Task: estimate the HSE06 result for F on O's site next to In on Hf's site in monoclinic HfO2 [P21/c] (charge -1, spin 1/2, on the O site with 3 Hf at a mean 2.08 Å, about C1 symmetry, nucleus: O with 2 Hf at 1.97 to 2.06 Å and 1 In at 2.16 Å, 2.16 Å from the atom with the most spin) (remark: this charge is never the stable one).
Answer: ¹⁷O HFC principal value A_ii (lowest in magnitude) -78.0 MHz, ¹⁷O principal hyperfine coupling constant (middle by magnitude) -78.5 MHz, largest-magnitude principal value of the ¹⁷O hyperfine tensor -96.7 MHz and core correction A_1c to the ¹⁷O Fermi-contact hyperfine coupling 3.60 MHz